Calculated properties

optPBE-vdW run on Mg-Sc-Ni compound MgScNi [P-62m] finished: calculated band gap Eg = 0.00 eV
HSE06+D3(BJ) run on SbSe [C2/m] (remark: doubtful: it includes the strain energy of another functional's geometry) finished: formation energy = -0.12 eV/atom
r²SCAN+SOC run on Sc4TiIr5 [P4/mmm], (110) surface, 4.4 Å film (remark: doubtful: it includes the strain energy of another functional's geometry) finished: surface formation energy = 1.89 J m⁻²
PET-OMat-S (machine-learned potential) run on Hf2NbCN2 [I4mm], (100) surface, 9.5 Å film finished: surface formation energy = 2.47 J m⁻²
BEEF-vdW run on Ti-Mo-Fe-Ni compound Ti12Mo2FeNi [Cmmm] finished: density of states within about 0.4 eV of the Fermi energy = 1.401 states/eV per atom
DFT-HSE06 run on Nb-Ir compound Nb8Ir [Fmmm], neutral antisite Nb on the Ir sublattice, 36-atom supercell, Nb-rich conditions (remark: doubtful: it includes the strain energy of another functional's geometry) finished: E_f = -0.14 eV
DFT-HSE06 run on K2Ag2GeSe4 (010) [Fddd], thickness t = 10.2 Å finished: surface formation energy = 0.21 J m⁻²
DFT-PBEsol run on yttrium palladium gallium germanide (Y2Pd4Ga3Ge) [P-4m2], neutral antisite Y on the Pd sublattice (site 1 of 3), relative to the pure elements, supercell of 30 atoms finished: E_f = 1.38 eV
HSE06@PBE run on Cd6S5Te (100) [C2], thickness t = 18.9 Å finished: VBM depth below vacuum = 6.24 eV
HISS+SOC run on Sr4BiBr5 [C2/m], (100) surface, 9.2 Å film finished: E_vac − E_CBM = 1.60 eV
HLE16 run on strontium magnesium phosphide (SrMg5P4) [P-3m1], (11-20)-oriented surface, thickness t = 4.2 Å finished: calculated Eg (direct) = 2.283 eV
DFT-PBEsol run on Sr-Ir-Zn compound SrIrZn2 [R3m], Pt incorporated on the Ir sublattice, on 1 of 8 sublattice sites finished: substitution energy = -1.18 eV
DFT-PBEsol run on CuGeAsS [R3m], (11-20) surface, 5.7 Å film finished: surface formation energy = 0.63 J m⁻²
DFT-PBEsol run on HgZn2Te3 [I-4m2] finished: K0 = 48 GPa
DFT-HSE06 run on InAl2P2Sb [P3m1], Si incorporated on the P sublattice (next to 3 Al and 1 In), 12.5% Si substitution finished: density of states within about 0.4 eV of the Fermi energy = 0.077 states/eV per atom
DFT-PBEsol run on Mo10B5C [F222], far pair finished: density of states within about 0.4 eV of the Fermi energy = 0.546 states/eV per atom
HISS run on CrPd4 [I4/m] (remark: not the ground state) finished: density of states within about 0.2 eV of the Fermi energy = 0.461 states/eV per atom, spin polarization ratio near the Fermi energy = 17.79 %, maximum local spin moment = 3.651 μ_B
mBEEF run on SnSi [Cm] (remark: doubtful: it includes the strain energy of another functional's geometry) finished: formation energy = 0.17 eV/atom
DFT-r2SCAN run on Mn (0001) [P63/mmc], thickness t = 5.9 Å finished: nearest-neighbor distance averaged over all atoms = 2.396 angstrom, film thickness t from the outermost nuclear positions = 3.861 angstrom, minimum distance between any two atoms = 2.396 angstrom
DFT-PBEsol run on Cs6Na3Ir3O2Cl16 [P-1], distant dopant pair finished: total spin magnetic moment of the cell = 2 μ_B, maximum local spin moment = 0.423 μ_B, E(pair) − E(isolated defects) = -0.068 eV
SOGGA run on tin sulfide (Sn5S6) [C2/m], (110)-oriented surface, thickness t = 11.8 Å (remark: doubtful: the cells may differ in a second way, such as a distortion that only some of them made, so their differences needn't come from the stated change) finished: calculated band gap Eg = 0.75 eV
DFT-PBEsol run on Ir5InAl4 [P4/mmm], Tl substituting for In, 1 in 4 finished: substitution energy = 1.28 eV
DFT-PBEsol run on IrRhNi2Al4 [R-3m], (11-20) surface, 4.2 Å film finished: E_vac − EF = 4.86 eV
HISS run on rutile TiO2 [P42/mnm], Sr substituting for Ti, 1 in 16 (remark: doubtful) finished: calculated maximum bandgap in the neighbourhood of the Fermi energy = 2.232 eV, total spin magnetic moment of the cell = 2 μ_B [lab value: undoped TiO2 (rutile, P42/mnm): band gap 3.02 eV (direct)]